## Si(110), with one H on each top Si atom, then modified (added HCl: 3.2 per nm²), recoil ejection of SiHCl2 from the surface, kick along the outward normal to the group SiHCl2 as a whole, which has 1 Si-Si bond to the surface and whose Si lies 1.43 Å below the highest atom, 1.25 nm² cell at 0 K, one trajectory after a recoil of 5.125 eV
r²SCAN molecular dynamics results
force pulling the SiHCl2 back (at 18.39 fs): 1.97 eV/Å
force pulling the SiHCl2 back (at 35.99 fs): 2.08 eV/Å
force pulling the SiHCl2 back (at 55.79 fs): 1.92 eV/Å
force pulling the SiHCl2 back (at 82.19 fs): 1.76 eV/Å
force pulling the SiHCl2 back (at 117.39 fs): 1.71 eV/Å

## amorphous In-Ga-Zn oxide (In:Ga:Zn = 1:1:4), O atom (bonded to 2 In and 2 Zn; 2.54 Å from the defect) at an O vacancy (charge +2; the missing O was bonded to 2 In and 2 Zn; nearest metals Zn at 2.2 Å, Zn at 2.2 Å, Ga at 2.7 Å, In at 2.8 Å and In at 2.9 Å)
r2SCAN meta-GGA results
remark: such values missed their lab check; a learned potential made the glass
quadrupole coupling C_Q of ¹⁷O: -3.31 MHz
field-gradient asymmetry η: 0.26

## the gas-phase protolysis ScCl3 + CH3CH2OH → Sc(CH3CH2O)Cl2 + HCl
collision-limit rate theory on CCSD(T)//ωB97X-D3(BJ) results
remark: the same calculation in ωB97M-V missed its lab check on rates; no saddle was found, and the real rate may be far lower; the pair may be trapped as a complex
log10 of an upper bound on the rate constant in cm³ molecule⁻¹ s⁻¹ (100 °C, high-pressure limit): -10.2
log10 of an upper bound on the rate constant in cm³ molecule⁻¹ s⁻¹ (200 °C, high-pressure limit): -10.1
log10 of an upper bound on the rate constant in cm³ molecule⁻¹ s⁻¹ (300 °C, high-pressure limit): -10.0
log10 of an upper bound on the rate constant in cm³ molecule⁻¹ s⁻¹ (400 °C, high-pressure limit): -9.9

## bare (0001) face of beta-Si3N4, Si atom (bonded to 3 H and N; one of 3 alike) of intact adsorbed trisilylamine, adsorption density 0.67 nm⁻²
HSE06 ΔSCF on r²SCAN+rVV10 geometries results
remark: not checked against measurements; the surface is metastable, as it has a lower form; at best metastable, as a reacted form is lower
core-level Si 2p3/2 binding-energy shift (relative to Si bonded to 3 H and N in gaseous SiH3(NSi2H6)): 0.71 eV

## pristine MgO (100) facet, C atom (bonded to H, O and 2 C) of intact adsorbed AlMe2(OiPr), adsorption density 0.71 nm⁻²
r²SCAN ΔSCF on r²SCAN+rVV10 geometries results
remark: not checked against measurements
core-level C 1s binding-energy shift (relative to C bonded to H, O and 2 C in gaseous AlMe2(OiPr)): -0.92 eV
initial-state part of the C 1s shift (relative to C bonded to H, O and 2 C in gaseous AlMe2(OiPr)): -0.10 eV
final-state (screening) part of the C 1s shift (relative to C bonded to H, O and 2 C in gaseous AlMe2(OiPr)): -0.82 eV

## m-ZrO2, Rh-for-Zr substitution (Rh_Zr), charge -2, spin 1/2, about C1 symmetry, nucleus: O with 3 Zr at 2.08 to 2.15 Å, 2.85 Å from the atom with the most spin
r²SCAN on HSE06 geometries results
remark: this charge is never the stable one; in a test radical the isotropic part was over 25% off the all-electron value
isotropic ¹⁷O hyperfine coupling a: -3.80 MHz
axial ¹⁷O hyperfine coupling b (A∥ = a + 2b): -1.03 MHz

## wurtzite AlN in P63mc, Os on Al's site, charge -1, spin 1, about C3v symmetry, nucleus: N with 3 Al at 1.82 to 1.85 Å and 1 Os at 2.12 Å, 2.12 Å from the atom with the most spin, mean of 3 alike
PBEsol on HSE06 geometries results
isotropic ¹⁴N hyperfine coupling a: 1.45 MHz
axial ¹⁴N hyperfine coupling b (A∥ = a + 2b): -1.58 MHz
quadrupole coupling eQVzz/h of ¹⁴N: 1.41 MHz
net spin on the atom (in its Voronoi cell): 0.137 electrons

## Q³ α-cristobalite SiO2(101) surface (4.9 SiOH nm⁻²), band of the symmetric Si-C stretch of CH3 bonded to Si (one mode per cell) at the reacting site after the step Hf-O-H* + SiMe3(NMe2) → Hf-O-SiMe3* + HNMe2 (earlier: HfCl4 binds at O-H and loses Cl as HCl, then H2O replaces the grafted group's Cl with OH, releasing HCl (three times)), A_cell = 1.6 nm²
rev-vdW-DF2 results
remark: such values missed their lab check in r2SCAN+rVV10; another conformer than in r2SCAN+rVV10; the product may have lower forms
harmonic wavenumber: 617 cm-1

## gaseous Ru(dmbd), name: (2,3-dimethylbutadiene)ruthenium
G0W0@ωB97X-D3(BJ)//ωB97X-D3(BJ) results
remark: not checked against measurements
binding energy of occupied level 13 (counted from the highest, with levels of like energy grouped): 15.6 eV
binding energy of occupied level 14 (counted from the highest, with levels of like energy grouped): 16.2 eV
binding energy of occupied level 15 (counted from the highest, with levels of like energy grouped): 19.4 eV
binding energy of occupied level 16 (counted from the highest, with levels of like energy grouped): 21.1 eV
binding energy of occupied level 17 (counted from the highest, with levels of like energy grouped): 22.2 eV
binding energy of occupied level 18 (counted from the highest, with levels of like energy grouped): 23.4 eV

## gaseous Ir(acac)(chd), name: (acetylacetonato)(1,3-cyclohexadiene)iridium
G0W0@ωB97X-D3(BJ)//ωB97X-D3(BJ) results
remark: not checked against measurements
binding energy of occupied level 19 (counted from the highest, with levels of like energy grouped): 16.3 eV
binding energy of occupied level 20 (counted from the highest, with levels of like energy grouped): 16.5 eV
binding energy of occupied level 21 (counted from the highest, with levels of like energy grouped): 17.1 eV
binding energy of occupied level 22 (counted from the highest, with levels of like energy grouped): 17.6 eV
binding energy of occupied level 23 (counted from the highest, with levels of like energy grouped): 19.2 eV
binding energy of occupied level 24 (counted from the highest, with levels of like energy grouped): 19.4 eV

## rutile SnO2 in P42/mnm, Re on Sn's site, net spin 1 μB at charge +2 and 2 μB at charge +1
DD-r²SCAN results
mass-weighted displacement ΔQ between the charge states (+2/+1): 1.45 amu^½ Å
largest displacement of an atom between the charge states (+2/+1): 0.08 Å

## clean RuAl(110) surface with an adsorbed Zn_3 cluster, prior to any reaction with the substrate
r²SCAN+rVV10 results
remark: this method missed its lab check; the slab's magnetism may be an artefact
energy of the heaped or upright form less the flat-lying form: 1.54 eV

## HfZrO4 in Pc, Sc on Hf's site next to Si on Hf's site, polar orthorhombic phase, Hf and Zr in alternate (001) planes, charge 0, spin 1/2, about C1 symmetry, nucleus: Sc with 7 O at 2.04 to 2.80 Å, part of the defect, 2.8 Å from the atom with the most spin
DD-PBE0 on HSE06 geometries results
remark: transition-metal guests' couplings missed their lab check; a lower, rearranged state exists
isotropic ⁴⁵Sc hyperfine coupling a: -2.94 MHz
axial ⁴⁵Sc hyperfine coupling b (A∥ = a + 2b): 0.69 MHz

## amorphous gallium zinc oxide with an atomic Ga:Zn ratio of 1:2, O atom (bonded to 2 Ga and 2 Zn; 1.85 Å from the defect) at an O vacancy holding one H (charge -1; as H on metal; the missing O was bonded to 3 Ga; nearest metals Ga at 1.5 Å, Ga at 1.9 Å, Ga at 2.0 Å, Zn at 2.5 Å and Zn at 3.4 Å)
HSE06 on r²SCAN geometries results
remark: such values missed their lab check; a learned potential made the glass; it may ionize in a larger cell; metals trap two of the electrons, and in HSE06 such forms are almost never as stable as charge +1
quadrupole coupling C_Q of ¹⁷O: 2.91 MHz

## YAG (Y3Al5O12), Ba-for-Y substitution (Ba_Y)
HSE06 hybrid DFT results
distance from the Ba atom to its nearest neighbour, O (charge +1): 2.46 Å
displacement of the Ba atom from the lattice site (charge +1): 0.03 Å
distance from the Ba atom to its nearest neighbour, O (charge 0): 2.44 Å
displacement of the Ba atom from the lattice site (charge 0): 0.05 Å
distance from the Ba atom to its nearest neighbour, O (charge -1): 2.52 Å
displacement of the Ba atom from the lattice site (charge -1): 0.00 Å

## hydrogen transfer from adsorbed Ta(CH3O)(NH2) to the N-terminated ε-TaN(10-11) surface to form adsorbed Ta(CH3O)(NH)
rev-vdW-DF2 results
remark: this method puts whole depositions too far uphill
reaction energy (each species adsorbed separately): -0.97 eV

## amorphous indium zinc oxide with an atomic In:Zn ratio of 1:1, O atom (neighbours Zn at 1.91 Å (which has 4 O), Zn at 2.00 Å (4 O), Zn at 2.01 Å (4 O), In at 2.13 Å (4 O); 2.89 Å from the defect) at an O vacancy (charge 0; the missing O was bonded to 1 In and 2 Zn; nearest metals Zn at 1.4 Å, Zn at 1.7 Å, In at 1.9 Å, Zn at 3.4 Å and Zn at 3.5 Å), broadened by 1 eV, energy scale aligned to the experimental peak of ZnO
LAK with a full core hole on r²SCAN geometries results
remark: not checked against measurements; a learned potential made the glass
peak cross-section of the O K-edge absorption (1st of 2 peaks): 1.01 Mb
peak cross-section of the O K-edge absorption (2nd of 2 peaks): 0.96 Mb

## SiO2 layer on Si(001) (model no. 3), Si dangling bond (backed by three Si, a centre of the Pb family) near the interface, 0.9 Å into the Si from interface 1, total charge 0, reaction: Si-H + HCl → Si-Cl + H2
r2SCAN meta-GGA results
remark: one path at one site in one model; only H's modes are counted; not checked against measurements
zero-point correction to the forward barrier (with hydrogen): -0.067 eV
zero-point correction to the forward barrier (with deuterium): -0.047 eV
zero-point correction to the reverse barrier (with hydrogen): -0.026 eV
zero-point correction to the reverse barrier (with deuterium): -0.018 eV
zero-point correction to the reaction energy (with hydrogen): -0.041 eV
zero-point correction to the reaction energy (with deuterium): -0.029 eV

## N vacancy near the Si3N4/GaN interface, polar faces of GaN, distance from interface 1 1.4 Å, within GaN, (0001) Ga-face in contact with Si3N4
TASK results
remark: one site in one model; the defect moves or rebonds away from this site; the same calculation in HSE06 missed its lab check
transition level above valence band of GaN (+1/-1): 2.18 eV

## amorphous indium gallium zinc oxide with an atomic ratio of In:Ga:Zn = 1:2:1, Ga atom (bonded to 5 O at 1.88 to 2.01 Å), pristine, quenched model 8
HSE06 on r²SCAN geometries results
remark: such values missed their lab check; a learned potential made the glass; the sign means little, as η is near 1
quadrupole coupling C_Q of ⁷¹Ga: 10.4 MHz

## Pt(111)-(2×2)-O (θ = 1/4, fcc sites), Ru atom (in C8H10O2Ru; bonded to 6 C, and to O of the surface) of the adsorbed product of the step Ru(dmbd)(CO)3 → Ru(dmbd)(CO)2* + CO* (dmbd = 2,3-dimethylbutadiene), adsorption density 0.94 nm⁻²
r²SCAN ΔSCF on r²SCAN+rVV10 geometries results
remark: not checked against measurements; the program warned about the relaxation's electronic state; the product may have lower forms; less sure for a transition metal in a compound
core-level Ru 3d5/2 binding-energy shift (relative to Ru bonded to 7 C in gaseous Ru(dmbd)(CO)3, after adding the adsorbate-free surface's work function): -0.99 eV
initial-state part of the Ru 3d5/2 shift (relative to Ru bonded to 7 C in gaseous Ru(dmbd)(CO)3, after adding the adsorbate-free surface's work function): 1.52 eV
final-state (screening) part of the Ru 3d5/2 shift (relative to Ru bonded to 7 C in gaseous Ru(dmbd)(CO)3, after adding the adsorbate-free surface's work function): -2.51 eV

## CO adsorbed on Si-terminated MnP-type RhSi(011) (axes b < a < c) precovered with 15.2 Si per nm², 1.58 nm² cell
rev-vdW-DF2 results
remark: the surface itself rearranges
shortest bond from adsorbate C to surface Si: 1.90 Å
shortest bond from adsorbate O to surface Si: 1.71 Å
C-O bond length within the adsorbate: 1.42 Å

## product complex of the gas-phase ligand exchange MoCp2Cl2 + BH3 → MoHCp2Cl + BH2Cl, S = 0
ωB97X-D3(BJ) results
Mo-Cl distance (bond that the reaction breaks): 4.07 Å
Mo-Cl Mayer bond order (bond that the reaction breaks): 0.00
B-H distance (bond that the reaction breaks): 2.88 Å
B-H Mayer bond order (bond that the reaction breaks): 0.00
Mo-H distance (bond that the reaction forms): 1.65 Å
Mo-H Mayer bond order (bond that the reaction forms): 0.83

## ZrBr4* + AlI2* → AlBrI2* + ZrBr3* on the Al-terminated (110) surface of D0₂₃ ZrAl3
harmonic transition-state theory on RPBE//rev-vdW-DF2 results
remark: further bonds break past the saddle
log10 of the forward rate constant in s⁻¹ (200 °C, per site at unit coverages): 3.8
log10 of the forward rate constant in s⁻¹ (300 °C, per site at unit coverages): 5.4
log10 of the forward rate constant in s⁻¹ (400 °C, per site at unit coverages): 6.5
log10 of the backward rate constant in s⁻¹ (300 °C, per site at unit coverages): 8.5